Calculated properties

r²SCAN gives near-interface Ti_Zn plus H in an a-HfO₂/a-InGaZn₄O₇ stack (2.0 Å into the amorphous InGaZn4O7 from interface 1) (remark: one site in one model; an unsure charge correction; not checked against measurements) a H binding energy relative to interstitial H 5.8 Å into a-InGaZn₄O₇, positive if bound, E_F at the VBM of a-InGaZn₄O₇ of 0.53 eV and a H binding energy relative to interstitial H 5.8 Å into a-InGaZn₄O₇, positive if bound, E_F at the CBM of a-InGaZn₄O₇ of 0.53 eV.